Computed values

* orthorhombic BaLaNO in Pca21: DFT (PBEsol) hole effective mass (harmonic mean over directions) 1.630 m_e
* monoclinic C6Cl4S4 in P21/c: r²SCAN+D3(BJ) (remark: doubtful) hole effective mass (harmonic mean over directions) 2.868 m_e